| crystal | symmetry | theory | E<sub>f</sub> [eV/atom] |
|---|---|---|---|
| RuBaI<sub>6</sub> | P-1 | r2SCAN+rVV10 | -0.80 |